Computed values

Crystal  System  Functional  Remark  Result
missing O atom near the interface of amorphous HfO$_{2}$ with amorphous InGaZnO$_{4}$  d = 5.2 Å from interface 2 into a-InGaZnO$_{4}$, first shell 1 Ga / 2 In  HISS  one site in one model; one charge is only metastable; the glass itself may hold the carrier; includes a wider rearrangement of the stack; not converged with the cell's size; a lower structure may be missing; the same calculation in HSE06 missed its lab check  ε(+2/+1) − E$_{VBM}$, a-InGaZnO$_{4}$ 4.31 eV
a Ga vacancy with added H near the interface of amorphous SiO2 on amorphous InGaZnO4 (model 2)  2.4 Å into the amorphous InGaZnO4 from interface 1  HSE  one site in one model; the glass itself may hold the carrier; the defect moves or rebonds away from this site; includes a wider rearrangement of the stack; this method missed its lab check  ε(0/-2) − E$_{VBM}$, a-InGaZnO$_{4}$ 1.91 eV